r²SCAN with semicore states run on amorphous In-Zn oxide (In:Zn = 1:2), Zn atom (bonded to 4 O at 1.92 to 1.98 Å), defect-free, quenched sample 3 (remark: such values missed their lab check; a learned potential made the glass) finished: quadrupole coupling C_Q of ⁶⁷Zn = 17.6 MHz
r²SCAN with semicore states run on a-Ga-Zn-O (cation ratio Ga:Zn = 1:5), Zn atom (bonded to 4 O at 1.94 to 2.03 Å) (the lower in coupling of 2 such), defect-free, melt-quenched sample 5 (remark: such values missed their lab check; a learned potential made the glass) finished: quadrupole coupling C_Q of ⁶⁷Zn = 18.6 MHz
LAK on r²SCAN geometries run on a-Ga-Zn-O (cation ratio Ga:Zn = 1:2), Zn atom (bonded to 4 O at 1.92 to 2.22 Å), defect-free, melt-quenched sample 6 (remark: such values missed their lab check; a learned potential made the glass) finished: quadrupole coupling C_Q of ⁶⁷Zn = 26.5 MHz